When Li5Ni5Co2O12 [C2, monoclinic] is calculated with r2SCAN+U, the formation energy is -1.49 eV per atom.
When CuAu2F8 [P21/c] is calculated with DFT-r2SCAN, the magnetisation is 0.077 T.